CaSe(100)/cubic CuI(110) junction, lattice match 2 | r2SCAN+rVV10 | work of separation 0.469 J/m² | shortest distance across 2.40 Å | interface dipole -1.24 eV